DFT results

Within MACE-MPA-0 (machine-learned potential), a substitutional C impurity at the N site (site 1 of 3) in ordered Hf0.4Ti0.6N in C2/m (substituted fraction x = 1/15) is found to have a ΔE_sub of 1.4 eV.
Zn substituting for Ga (site 2 of 2) in In2Ga2SSe3 in P3m1 (1 in 8) was studied in PBE+D3 (remark: doubtful: it includes the strain energy of another functional's geometry), where its ΔE_sub equals 0.5 eV.
Hg substituting for In in zinc-blende InP in F-43m (1 in 16) was studied in r2SCAN (remark: doubtful), where its ΔE_sub equals 1.8 eV.
Within PBE+D3, a substitutional Sn impurity at the Ga site (4-fold site) in Ga3Rb in F222 (substituted fraction x = 1/18) (remark: doubtful: it includes the strain energy of another functional's geometry) is found to have a ΔE_sub of 0.5 eV.